Computed values

the reaction Si2H6* → SiH3SiH2* + H* on Ru(0001) precovered with 11.8 F per nm², 1.02 nm² cell | harmonic transition-state theory on RPBE//rev-vdW-DF2 (remark: it may split as it lands; the barrier may be too high, as the path starts above the reactants' lowest state; an earlier saddle may be higher) | log10 of the forward rate coefficient in s⁻¹ at 200 °C: 5.3 | log10 of the forward rate coefficient in s⁻¹ at 300 °C: 6.8 | log10 of the forward rate coefficient in s⁻¹ at 400 °C: 7.9
the reaction Rh(C2H4)2(acac)* → Rh(C2H4)(acac)* + C2H4* on Rh(111) precovered with 5.1 C2H5 per nm², 1.57 nm² cell, acac: acetylacetonate | harmonic transition-state theory on rev-vdW-DF2 (remark: this method missed its lab check on clean surfaces' barriers; the barrier may be too high, as the path starts above the reactants' lowest state; no saddle, and the path may rise further; may be too fast, as any rise to the separated fragments isn't counted) | log10 of the forward rate coefficient in s⁻¹ at 200 °C: -2.7 | log10 of the forward rate coefficient in s⁻¹ at 300 °C: -0.1 | log10 of the forward rate coefficient in s⁻¹ at 400 °C: 1.7 | log10 of the reactive uptake coefficient at 300 °C, excluding site blocking by the layer: -12.3
H atom transfer from adsorbed CH3C(CH2)N to the Al-terminated NiAl(100) surface, leaving CH2C(CH2)N* | harmonic transition-state theory on optB88-vdW//rev-vdW-DF2 (remark: the same calculation in rev-vdW-DF2 missed its lab check on barriers) | log10 of the forward rate coefficient in s⁻¹ at 200 °C: 5.1 | log10 of the forward rate coefficient in s⁻¹ at 300 °C: 6.4 | log10 of the forward rate coefficient in s⁻¹ at 400 °C: 7.4 | log10 of the reverse rate constant in s⁻¹ at 300 °C, per site at unit coverages: -2.6